Calculated properties

an adatom of niobium on the D022-ordered Al₃Nb(001) surface terminated by aluminum (bulk-truncated surface, most stable termination) was studied in DFT (PBEsol) (remark: the same calculation in r2SCAN missed its lab check on pure metals' adatoms; its lowest form is Nb on Al's site plus Al adatom; this ideal face wouldn't be stable in equilibrium), where its migration energy barrier equals 2.58 eV, its activation energy Q for diffusion, formation plus migration, at exact stoichiometry and 300 °C equals 3.81 eV and its saddle-point energy relative to the unreconstructed defect equals 1.02 eV.

Within RPBE, the aluminum adatom on the calcium-terminated (111) face of C15-type Al₂Ca (surface atoms repositioned to the most stable arrangement identified in the cell of the ideal termination) (remark: the same calculation in r2SCAN missed its lab check on pure metals' adatoms; uses lower magnetic states in which it wasn't relaxed; this form of the face wouldn't be stable in equilibrium) is found to have a migration energy barrier of 0.64 eV and an activation energy Q for diffusion, formation plus migration, at exact stoichiometry and 300 °C of 1.46 eV.

the gold vacancy on the (101̄)-oriented surface of P21/m-structured AuAl with both Al and Au in the terminating layer (most stable ideal bulk termination, β = 92° cell setting) was studied in RPBE (remark: the same calculation in r2SCAN missed its lab check on pure metals' adatoms; a lower path may exist; this ideal face wouldn't be stable in equilibrium), where its barrier height for migration along the [010] direction equals 0.44 eV, its sum of formation and migration energies for diffusion along [010], stoichiometric composition at 300 °C equals 0.93 eV, its activation energy for migration across [010] equals 0.86 eV and its sum of formation and migration energies for diffusion across [010], stoichiometric composition at 300 °C equals 1.36 eV.

Ar diffusing interstitially in HfZrO₄ (HZO) in Pc, No. 7 (an ordered alloy, path: the lowest for long-range travel along one line, charge 0) was studied in DFT (PBEsol) (remark: depends on the cell's size; not checked against measurements), where its migration energy barrier equals 1.44 eV.

diffusion of the Al interstitial or interstitialcy along the Σ5 (001) twist grain boundary in diamond-cubic Si (defect charge state +1) was studied in hybrid DFT (HSE06) (remark: not checked against measurements; no finite-size charge correction), where its migration activation energy E_a,m parallel to [310] equals 1.61 eV and its migration activation energy E_a,m parallel to [1̄30] equals 1.67 eV.

diffusion of the pair of substitutional S and a vacancy on Al sites in bulk CsCl-type IrAl was studied in RPBE (remark: not checked against measurements), where its activation energy for migration equals 1.90 eV.

diffusion of the Al vacancy along the (01-12) twin boundary in corundum Al2O3 (defect charge state -3) was studied in DFT (PBEsol) (remark: not checked against measurements; no finite-size charge correction), where its migration activation energy E_a,m parallel to [21̄1̄0] equals 0.79 eV, its migration activation energy E_a,m parallel to [011̄1̄] equals 1.01 eV and its minimum migration barrier over directions, relative to the bulk value equals -1.33 eV.

Al diffusion by exchange with a vacancy in TaC (tantalum monocarbide) in Fm3̄m, No. 225 (substitutional on the Ta site, paired with V_Ta) was studied in optB86b-vdW on r2SCAN geometries (remark: not checked against measurements; activation energies built on it missed their lab check), where its migration barrier in all three dimensions equals 5.05 eV and its highest transition-state energy among the impurity hops, referenced to the ground-state impurity–vacancy complex equals 2.13 eV.

the W adatom on Si-terminated W5Si3-type W5Si3(110) (bulk-terminated surface) was studied in RPBE (remark: the same calculation in r2SCAN missed its lab check on pure metals' adatoms; its lowest form is W on Si's site plus Si adatom; a lower path may exist; uses lower magnetic states in which it wasn't relaxed; another, rearranged cut of this plane is lower), where its barrier height for migration along the [001] direction equals 1.45 eV, its sum of formation and migration energies for diffusion along [001], stoichiometric composition at 300 °C equals 2.42 eV, its E_TS − E(unreconstructed defect) for migration along [001] equals 0.71 eV, its activation energy for migration across [001] equals 1.45 eV, its sum of formation and migration energies for diffusion across [001], stoichiometric composition at 300 °C equals 2.42 eV and its height of the saddle point above the unreconstructed defect for motion across [001] equals 0.71 eV.

Cl diffusing interstitially in zinc-blende gallium(III) phosphide in F4̄3m, No. 216 (path: the lowest for long-range travel, charge +1) was studied in DFT (PBEsol) (remark: not checked against measurements), where its migration energy barrier equals 1.02 eV.

Within DFT (r2SCAN), the Al vacancy on the Al/Li-terminated (111) surface of L1_2 Al₃Li (surface atoms repositioned to the most stable arrangement identified in the cell of the ideal termination) (remark: this method missed its lab check on pure metals' adatoms; its lowest form is Al vacancy plus Li on Al's site plus Al on Li's site; a lower form of the defect may exist; this form of the face wouldn't be stable in equilibrium) is found to have a barrier height for migration along the [101̄] direction of 0.64 eV, a sum of formation and migration energies for diffusion along [101̄], stoichiometric composition at 300 °C of 0.87 eV, an E_TS − E(lowest metastable state) on the migration path along [101̄] of 0.59 eV, an activation energy for migration across [101̄] of 0.77 eV, a sum of formation and migration energies for diffusion across [101̄], stoichiometric composition at 300 °C of 0.99 eV and a ΔE_mig (⊥ [101̄], relative to lowest metastable state on path) of 0.71 eV.

Au diffusing interstitially in beta-gallium(III) oxide in C2/m, No. 12 (path: the lowest for long-range travel along one line, charge +1) was studied in DFT (PBEsol) (remark: not checked against measurements), where its migration energy barrier equals 0.68 eV, its ΔV_m (> 0 if the migration barrier rises under compression) equals 0.4 Å^3, its dE_m/dε for in-plane biaxial strain, (001) plane (ε > 0 in tension) equals 14 meV/% and its dE_m/dε (uniaxial stress ∥ [100], tensile ε > 0) equals -19 meV/%.